| Formula | Space group | System | Functional | Result |
|---|---|---|---|---|
| MnIrSi | Pnma | on the lattice of MnCoSi | DFT-PBE | magnetic moment 0.81 μB per atom |
| orthorhombic Si₂N₂O | No. 36 | pressurized to 8 GPa | HSEsol | calculated band gap 6.96 eV |